First-principles data

Li2O [Fm-3m, cubic] was studied in r2SCANh, of the electrons alone, at long wavelengths, where its birefringence equals 0.000 and its refractive index equals 1.636. Experimentally, it has a refractive index of 1.644 (cubic, at 589 nm, 298 K).